At the DFT (PBEsol) level, Ga3AlSb4 [P-4m2] shows an isotropic shear modulus μ (Hill approximation) of 30.81 GPa, a Young's modulus (Voigt–Reuss–Hill average) of 77.32 GPa, a C11 of 99.09 GPa, a C12 of 20.53 GPa and a C13 of 38.16 GPa.
At the PET-OMAD-S (machine-learned potential) level, TaNbAs2 [R-3m] shows an isotropic shear modulus μ (Hill approximation) of 37.36 GPa, a Young's modulus (Voigt–Reuss–Hill average) of 104.0 GPa, a C11 of 212.6 GPa, a C12 of 115.3 GPa, a C13 of 151.1 GPa and a C33 of 177.1 GPa.